At the MACE-MPA-0 (machine-learned potential) level, a Mg4Au3Cu(11-20) slab (R-3m, rhombohedral) (11.4 Å film) shows a surface energy of 0.75 J/m2.
According to optB88-vdW, a NbNi2(10-10) slab (P63/mmc, hexagonal) (12.3 Å film) has a density of states within about 0.2 eV of the Fermi level of 1.332 states/eV per atom.
At the r²SCAN level, Sr2NiPt3Ge4 (P-4m2, tetragonal) shows a density of states within about 0.4 eV of the Fermi level of 0.508 states/eV per atom.
At the GGA-PBEsol level, IrPTe (Pca21, orthorhombic) shows a volume of 18.3 Å³/atom.
According to HISS, an ordered CdS0.6Te0.4(100) slab (Imm2, orthorhombic) (8.6 Å film) has an ionization energy of 6.55 eV.
According to HSE, a Te atom occupying a Se lattice site (4-fold site) in SrSb2Se4 (Fdd2, orthorhombic) (1 in 16) has a calculated widest gap near the Fermi level of 1.703 eV and a calculated gap between filled and empty levels of 1.703 eV.
At the HSE level, ordered Mg0.8Cd0.2Te (R3m, rhombohedral) shows a calculated band gap of 2.53 eV.
According to r²SCAN, a Tl atom occupying an Al lattice site (site 1 of 2) in ordered RhIn0.2Al0.8 (P4/mmm, tetragonal) (1 in 16) has a substitution energy of 3.63 eV.
According to r²SCAN, a Sn2HgBi2(001) slab (P-1, triclinic) (11.5 Å film) has a calculated band gap of 0.00 eV.
At the HSE level, VSn2 (P6422) shows a calculated band gap of 0.00 eV.
At the r²SCAN level, a neutral Pd vacancy (site 5 of 5) in ScNbPd14 (P4/mmm, tetragonal) (32-atom cell, from the pure elements) shows a formation energy of 1.57 eV.
At the GGA-PBEsol level, a Sc3PtZn3Si2(10-10) slab (P-62m, hexagonal) (11.3 Å film) shows a surface energy of 1.73 J/m2.